DFT results

| Crystal | System | Theory | Remark | Centre of the Zr d level in the conduction band measured from the top of the valence band [eV] | Conduction-band Zr d-level bottom (VBM set to zero) [eV] | Energy above the valence band edge of the top of the Zr d level in the conduction band [eV] | Fractional occupation of the Zr d level in the conduction band [%] | Zr contribution to the Zr d-derived level in the conduction band [%] |
|---|---|---|---|---|---|---|---|---|
| Zn2SnO4 (P4122) doped with Zr on 6.25% of the Sn sites (7.7×10²⁰ cm⁻³) | periodically repeated neutral dopants, lattice constants fixed at the undoped r2SCAN values, no SOC | TASK on r²SCAN geometries | not checked against measurements | 5.76 | 5.34 | 6.06 | 0.0 | 55 |